Simulation summary

[r2SCAN+D3(BJ)] I-AuBr (I41/amd), +3.6% shear strain between [001] and [100]: electron effective mass = 0.20 mₑ